DFT results

Compound, Symmetry, System, Theory, Remark, Result
rhombohedral sodium bismuth disulfide (NaBiS2), R-3m, "-1.5% biaxial strain parallel to (0001), zero out-of-plane strain", DFT (PBE), -, energy difference ΔE with respect to the unstrained lattice 4.273 meV/atom; mean in-plane normal stress in the tension-positive convention -1.785 GPa
indium(III) antimonide (InSb), -, -1% uniaxial deformation along [001], PET-OMat-S (machine-learned potential), -, energy difference ΔE with respect to the unstrained lattice 0.246 meV/atom; σ_uniaxial (tensile > 0) -0.243 GPa
TaVO5, P21/m, -1% uniaxial strain along [100], PET-OMat-S (machine-learned potential), -, energy difference ΔE with respect to the unstrained lattice 0.648 meV/atom; σ_uniaxial (tensile > 0) -1.672 GPa
orthorhombic ordered CuMnP0.25As0.75, Amm2, +1% (001) biaxial strain, MACE-MPA-0 (machine-learned potential), not the ground state, energy difference ΔE with respect to the unstrained lattice 0.636 meV/atom; mean in-plane normal stress in the tension-positive convention 0.711 GPa
trigonal ordered In0.5Ga0.5Sb, P3m1, +2% uniaxial deformation along [11-20], DFT (PBEsol), -, energy difference ΔE with respect to the unstrained lattice 2.418 meV/atom; σ_uniaxial (tensile > 0) 1.232 GPa
MgZn7O8, C2/m, +0.5% biaxial strain in the (001) plane, PET-OMAD-S (machine-learned potential), -, energy difference ΔE with respect to the unstrained lattice 0.380 meV/atom; mean in-plane normal stress in the tension-positive convention 1.263 GPa
rhombohedral Hg2AsI, R3m, +0.8% (0001) biaxial strain, PET-MAD-S 1.6 (machine-learned potential), -, energy difference ΔE with respect to the unstrained lattice 1.012 meV/atom; mean in-plane normal stress in the tension-positive convention 0.604 GPa
ordered W0.5Mo0.5STe, -, "2D form, biaxially strained in plane by +1%", PET-OMAD-S (machine-learned potential), -, energy difference ΔE with respect to the unstrained lattice 2.312 meV/atom; average in-plane stress (tensile positive) 1.159 N/m